Simulation summary

When an iodine monovacancy (VI) in bismuth iodide (P$\bar{3}$1m) (at the chemical potentials of the host's decomposition phases) is calculated with r2SCAN+rVV10 with HSE06 band edges (remark: further charges may be stable), the formation energy with Fermi level in mid gap is 1.00 eV.

We ran r2SCAN+rVV10 with HSE06 band edges on a carbon atom occupying an arsenic lattice site (CAs) in Sr$_3$SnAs$_4$ (Pnma) (Wyckoff 8d, x = 0.13, y = 0.53, z = 0.96, optimal growth conditions for forming this defect) and found that its formation energy with Fermi level in mid gap is 3.25 eV.

We ran r2SCAN with HSE06 band edges on a strontium monovacancy (VSr) in Sr$_2$RhSbO$_6$ (P2$_1$/c) (at the allowed chemical potentials that minimize its formation energy) (remark: further charges may be stable) and found that its formation energy with Fermi level in mid gap is 3.32 eV.

When interstitial O in X2-Y2SiO5 (C2/c) (in the growth that favours it most) is calculated with r2SCAN with HSE06 band edges (remark: further charges may be stable), the formation energy with Fermi level in mid gap is 1.54 eV.